Calculated properties

r2SCAN run on LiScHf5Zr14O39 (P1) finished: mean atomic volume = 12 Å3/atom